{"compound": "Sn2SSe", "space_group": "Pmc21", "system": "nanosheet, 2 layers", "method": "r2SCAN meta-GGA", "remark": "doubtful", "electron affinity (EA) [eV]": 3.46}